Calculations on an interstitial H atom (Hᵢ) in h-BN (P6₃/mmc) (at the measured lattice, charge 0, spin 1/2, about C3v symmetry, nucleus: B with 1 H at 1.37 Å and 3 N at 1.48 Å, 1.37 Å from the atom with the most spin) with r2SCAN on HSE06 geometries (remark: this charge is never the stable one) yield a CQ(¹¹B) of 1.90 MHz and a spin-up minus spin-down electron count in the atom's Voronoi cell of 0.016 electrons.